| Crystal | Space group | Functional | E_vac − E_F [eV] |
|---|---|---|---|
| ScIrAl(0 2 1) surface | Cmcm | r2SCAN | 3.41 |